tetragonal K2CuAuCl2Br4 (I4/mmm); PBEsol+DMFT; largest long-lived d-shell local moment in the paramagnetic state: 0.000 μ_B; largest instantaneous d-electron local moment: 0.261 μ_B